Computed values

| Crystal | Space group | System | Theory | Remark | Result |
|---|---|---|---|---|---|
| periclase (magnesium monoxide) | - | Bi incorporated on the Mg sublattice (Bi(Mg)), with 12.5% bismuth | HSE06 hybrid DFT | doubtful | net μ_spin per cell 0.111 Bohr magnetons; maximum local spin moment 0.033 Bohr magnetons |
| zinc monosulfide | Cm, #8 | Cd incorporated on the Zn sublattice (Cd(Zn)) (site 5 of 5), site fraction 1/15 | MACE-MPA-0 (machine-learned potential) | - | substitutional energy 0.47 eV |